First-principles data

[HSE06] BeMgTe2 (#122): calculated E_g = 2.89 eV
[HSE06] Cs2TeSe3 (P213): calculated E_g = 2.09 eV